Computed values

[r2SCAN+rVV10] bare α-quartz SiO2(0001), closed by siloxane bridges, band of the antisymmetric Si-N stretch of N bonded to two C and two Si (mixed with the skeletal bend at Si bonded to N and three O; motion of the slab's own bonds; one mode per cell) at the reacting site after the step Hf(NEtMe)4 → Hf(NEtMe)3* + NEtMe*, A_cell = 1.4 nm² (remark: such values missed their lab check in r2SCAN+rVV10; the product may have lower forms; less sure, as it couples to atoms that were held): harmonic frequency ω = 723 1/cm, ν̃_harm with H replaced by ²H = 680 1/cm
[r2SCAN+rVV10] clean (2 × 1) Si(001) surface, gain peak (mostly the Si-H stretch of SiH3 bonded to Si; the lower in wavenumber of 2 such) in the infrared difference spectrum (after less before, reacting groups only, field normal to the surface, 20 cm-1 line width) of the step Si2H6(g) → Si2H5* + H* (at neighbouring atoms of two dimers in one row (bare Si and bare Ge)), A_cell = 2.4 nm² (remark: the product may have lower forms): harmonic frequency ω = 2191 1/cm
[PBEsol at r2SCAN's lattice] β-silicon nitride, complex formed by a hafnium-for-silicon substitution and a silicon antisite on the nitrogen site, charge +3, Cs symmetry, local vibrational mode: the 2nd highest of 3 found about its light atoms, mostly of atoms other than the defect's Si, in a phonon gap (remark: its lab check passed, but had no case like this; further local modes may be missing; may lie within the host's longitudinal optical band): harmonic frequency ω = 758 1/cm
[PBEsol] H-covered 3C-SiC(001)-2×1, band of the Si-H stretch of SiH bonded to two C and Si (one mode per cell) at the reacting site after the step CH3(g) + H* → CH4(g) (at a surface Si atom), A_cell = 1.5 nm² (remark: the product may have lower forms): harmonic frequency ω = 2100 1/cm
[rev-vdW-DF2] hydroxylated (-111)-oriented monoclinic HfO2 surface with 2.3 × 10¹⁴ terminal and 2.3 × 10¹⁴ bridging OH per cm², band of the bend of OH bonded to Hf (one mode per cell) at the reacting site before the step OH* + CF3COOH → O2CCF3* + H2O, A_cell = 1.3 nm² (remark: such values missed their lab check in r2SCAN+rVV10): harmonic frequency ω = 679 1/cm
[HSE06 at r2SCAN's lattice] cubic magnesia [Fm-3m, No. 225], complex formed by a boron-for-magnesium substitution and a fluorine-for-oxygen substitution, charge +1, Cs symmetry, local vibrational mode: the highest of 3, mainly a stretch of O-B (remark: its lab check passed, but had no case like this): harmonic frequency ω = 831 1/cm
[r²SCAN] monoclinic zirconium oxide, nitrogen interstitial, charge +3, C1 symmetry, local vibrational mode: the 2nd highest of 3, mainly a stretch of O-N (remark: its lab check passed, but had no case like this): harmonic frequency ω = 1207 1/cm, harmonic wavenumber after ¹⁴N → ¹⁵N isotopic substitution at the defect N atom = 1181 1/cm, harmonic vibrational frequency with ¹⁸O substituted for ¹⁶O at an O site 1.28 Å from the defect N atom = 1185 1/cm
[HSE06 at r2SCAN's lattice] InGaZnO4 [P2/m], vacancy of O next to interstitial H, Ga and Zn ordered in rows, charge +1, Cs symmetry, local vibrational mode: the highest of 3, mainly a stretch of Ga-H: harmonic frequency calculated in the 84-atom host supercell with one k-point = 1149 1/cm